formula; space group; system; functional; E_vac − E_CBM [eV]
CuCl (cuprous chloride); P42/ncm; nanosheet, 3 layers; hybrid DFT (HSE06); 3.02